Calculated properties

| crystal | space group | system | method | remark | result |
|---|---|---|---|---|---|
| Mn3FeNi2 | P4/mmm | +3% biaxial strain in the (110) plane, other dimensions held | r2SCAN | - | mean density of states in a window of roughly ±0.2 eV centred on E_F 0.470 states/eV per atom; spin polarization near E_F -35.04 %; maximum site-projected spin moment 3.801 Bohr magnetons; elastic strain energy 12.56 meV/atom; average of the two in-plane principal stresses (tension taken as positive) 3.958 GPa |
| Ta2Nb2CN | P3m1 | -1% biaxial strain in the (0001) plane | r2SCAN+SOC | - | mean density of states in a window of roughly ±0.2 eV centred on E_F 0.388 states/eV per atom; elastic strain energy 4.095 meV/atom; average of the two in-plane principal stresses (tension taken as positive) -4.859 GPa |
| tetragonal Ti2CuB2 | P4/mbm, No. 127 | - | rMS-RPBEl | - | mean density of states in a window of roughly ±0.2 eV centred on E_F 0.515 states/eV per atom |
| orthorhombic Mn2SnTe4 | Cmmm, No. 65 | - | LDA | not the ground state | mean density of states in a window of roughly ±0.2 eV centred on E_F 0.389 states/eV per atom; Voigt–Reuss–Hill shear modulus 27.45 GPa; Young's modulus (Voigt–Reuss–Hill average) 69.46 GPa; maximum site-projected spin moment 4.253 Bohr magnetons; VRH Poisson's ratio 0.265; isotropic aggregate V_P 3.538 km s⁻¹ |
| tetragonal TiV3C2N2 | I4/mmm, No. 139 | - | r2SCAN+SOC | - | mean density of states in a window of roughly ±0.2 eV centred on E_F 0.603 states/eV per atom |
| TiNbTaN3 | Cm | - | r2SCAN | - | mean density of states in a window of roughly ±0.2 eV centred on E_F 0.547 states/eV per atom; directionally averaged bare plasma frequency 3.248 eV; ρ × λ (directional average) 13.89 10⁻¹⁶ Ω m² |
| TiAl3-type Pd3In | - | ε = +2.25% along [110], all other strain components zero | PBEsol | - | mean density of states in a window of roughly ±0.2 eV centred on E_F 0.430 states/eV per atom; Fermi-surface average of v_F 6.108 10⁵ m/s; elastic strain energy 5.414 meV/atom; stress along the uniaxial loading direction (positive for tension) 4.776 GPa |
| hexagonal Ag2Zn4AlSi | P-6m2, No. 187 | - | HSE06 | - | mean density of states in a window of roughly ±0.2 eV centred on E_F 0.261 states/eV per atom |
| orthorhombic Y3GaSe2 | Immm, No. 71 | (001)-plane biaxial strain: +2% | HSE03 | - | mean density of states in a window of roughly ±0.2 eV centred on E_F 0.183 states/eV per atom; elastic strain energy 7.978 meV/atom; average of the two in-plane principal stresses (tension taken as positive) 2.542 GPa |
| HfSn2Se5Te | Cm | - | r2SCAN+SOC | - | mean density of states in a window of roughly ±0.2 eV centred on E_F 0.224 states/eV per atom |
| rhombohedral WCl3 (tungsten(III) chloride) | R-3c, No. 167 | - | HSE06 | doubtful: a missing or small moment may come from starting with too little spin, or none | mean density of states in a window of roughly ±0.2 eV centred on E_F 0.616 states/eV per atom |
| orthorhombic WMo5 | Cmmm, No. 65 | - | optB88-vdW | - | mean density of states in a window of roughly ±0.2 eV centred on E_F 0.620 states/eV per atom |
| Ni4InAl3 | P4/mmm | - | TPSS | - | mean density of states in a window of roughly ±0.2 eV centred on E_F 0.416 states/eV per atom |
| orthorhombic Ta2Mo | Fmmm, No. 69 | - | optB86b-vdW | - | mean density of states in a window of roughly ±0.2 eV centred on E_F 0.908 states/eV per atom; Fermi-surface average of v_F 5.810 10⁵ m/s |
| tetragonal CuAl | P4/mmm, No. 123 | - | WC | - | mean density of states in a window of roughly ±0.2 eV centred on E_F 0.276 states/eV per atom; Fermi-surface average of v_F 9.681 10⁵ m/s |
| rhombohedral VTa2N3 | R32, No. 155 | - | r2SCAN | - | mean density of states in a window of roughly ±0.2 eV centred on E_F 0.042 states/eV per atom |